{"compound": "Pt4S3SeTe4", "space_group": "P3m1, No. 156", "method": "rev-vdW-DF2", "volume [Å³/atom]": 22.0}